Simulation summary

Task: estimate the transition-state theory on HSE06-D3(BJ)//r²SCAN+rVV10 result for the reaction O-[C3H9Si]* + MoO2Cl2 → O-MoOCl2(O[C3H9Si])* at a full inhibitor layer of (dimethylamino)trimethylsilane (bound by SiMe3(NMe2) + H* → SiC3H9* + C2H7N; 0.7 per nm²) on methylated amorphous SiO2 with 2.8 × 10¹⁴ Si-CH3/cm² and 1.4 × 10¹⁴ OH/cm² (SiOCH model) (1.45 nm² periodic slab, gas held at 10 Pa) (remark: not checked against measurements; one patch of a glass that a learned potential made; the slab may have a lower form; with estimated vibrations).
Answer: common logarithm of the forward reaction rate coefficient (per second, from the adsorbed state) at 400 °C -1.5